DFT results

Co₂NiIrAl₄ [R-3m], neutral cobalt-site vacancy (VCo), Co-rich
functional: DFT-r2SCAN
formation energy E_f: 0.80 eV

YMg₄Cu [Cmmm], neutral magnesium-site vacancy (VMg), 2a site (0, 0, 0), Mg-rich conditions
functional: DFT-r2SCAN
formation energy E_f: 0.95 eV

cristobalite-type BPO4 [I-4], neutral P vacancy, P-rich
functional: DFT-r2SCAN
formation energy E_f: 13.52 eV

Cr₅Si₃ [I4/mcm], neutral chromium-site vacancy (VCr), 4b lattice site, (x, y, z) = (0, 0.5, 0.25), Cr-rich chemical potential limit
functional: DFT-r2SCAN
formation energy E_f: 1.25 eV

BaTa6O16 [Amm2], neutral Ba vacancy, Ba-rich
functional: DFT-r2SCAN
formation energy E_f: 8.85 eV

Ca3Ga2Si3O12 [Ia-3d], neutral Ca vacancy, Ca-rich
functional: DFT-r2SCAN
formation energy E_f: 10.90 eV

ScCo [Pm-3m], neutral Sc vacancy, Sc-rich
functional: DFT-r2SCAN
remark: ends as Co on Sc's site beside a vacancy of Co
formation energy E_f: 3.10 eV

lead zirconate [Pbam], neutral oxygen-site vacancy (VO), Wyckoff 4e, x = 0, y = 0, z = 0.3, oxygen-rich growth conditions
functional: DFT-r2SCAN
formation energy E_f: 5.17 eV